α-Al2O3 in R-3c, Ga on Al's site next to Mg on Al's site, charge 0, spin 1/2, about C1 symmetry by DD-PBE0 on HSE06 geometries -> net spin on all the Al atoms -0.02 electrons, net spin on all the Ga atoms 0.00 electrons, net spin on all the Mg atoms 0.00 electrons, net spin on all the O atoms 1.02 electrons